First-principles data

Calculations on the reaction NiH* + Cl* → NiHCl(g) at the added Ni atom (originally bonded to 4 Cl) on NiCl2(10-14) with one added NiCl2 unit (1.44 nm² cell) with rev-vdW-DF2//r2SCAN+rVV10 (remark: not checked against measurements; another spin state is close in energy) yield a desorption energy of the etching product of 2.33 eV.